First-principles data

| Compound | Space group | Method | Formation energy [eV/atom] |
|---|---|---|---|
| ScZr2Br2Cl5 | C2 | r2SCAN+rVV10 | -2.1 |
| TiBe2C2 | P-3m1 | r2SCAN | -0.5 |